Calculated properties

Calculations on Br₂Pb₃Te₂ (C2/m) (ε_biax = +1.5% in the (001) plane) with TASK yield a calculated smallest valence-to-conduction band gap at the same k-point of 2.125 eV.
Calculations on scheelite-type calcium selenate with r²SCAN yield a calculated smallest valence-to-conduction band gap at the same k-point of 4.357 eV.
With vdW-DF-cx, we obtain for SrMoS₄ (strontium molybdenum sulfide) (I4₁/amd) (ε_biax = +3% in the (001) plane) a calculated smallest valence-to-conduction band gap at the same k-point of 1.193 eV.
With PBEsol, we obtain for MgPb₃Hg₂Te₆ (magnesium lead mercury telluride) (C2) a calculated smallest valence-to-conduction band gap at the same k-point of 1.047 eV.